Calculated properties

Crystal; System; Functional; In-P Wiberg bond order (bond to the leaving group); Intrinsic atomic orbital (IAO) charge on the In center [e]; IAO charge on the leaving P [e]; Wiberg bond index (WBI) for the incipient In–O bond
the second transition state in the aqueous oxidation of the In-P bond of In(OH)2(H2O)-PH2 (a cluster model of InP) by H2O2; "no further explicit waters, etchant at 1 mol/L, multistep oxidation; at this point: In-O forms and H transfer"; ωB97M-V/SMD//B3LYP-D4; 0.55; 1.50; 0.23; 0.22